rhombohedral lanthanum bismuth iron oxide LaBiFe2O6 (space group R32); GGA-PBEsol; density of states within about 0.4 eV of the Fermi energy: 0.590 states/eV per atom; spin polarisation in the vicinity of the Fermi level: -62.23 %; largest local magnetic moment (spin contribution): 2.659 μB
trigonal HfSc3C2S2 (space group P3m1), Te at the S position (TeS) (next to 3 Hf and 3 Sc), 1 in 8; HSE; density of states within about 0.4 eV of the Fermi energy: 0.227 states/eV per atom
(111)-oriented cubic magnesium gallium nitride Mg6Ga2N surface (space group Fm-3m), 19.8 Å film; r²SCAN+D3(BJ)+SOC; electron work function: 3.9 eV
VSnO4 (space group I41md), (110) surface, 9.2 Å film; r²SCAN; electron work function: 5.6 eV
(110)-oriented orthorhombic Nb2CN surface (space group Cmc2_1), 4.1 Å film; HSE (remark: doubtful: it includes the strain energy of another functional's geometry); surface formation energy: 2.5 J/m^2
monoclinic SnGe5Te6 (space group Cm); r²SCAN; a: 7.827 Å; unit-cell edge length b: 4.232 Å; length of lattice vector c: 20.94 Å
tetragonal yttrium tantalum germanide YTaGe (space group P4/nmm); SevenNet-0 (machine-learned potential); lowest optical-branch frequency at the BZ center (negative for an imaginary mode): 81.37 1/cm
rhombohedral Pd-Au-Sn compound Pd8AuSn6 (space group R-3), neutral Sn monovacancy (VSn), 30-atom cell, from the pure elements; r²SCAN; formation enthalpy: 2.2 eV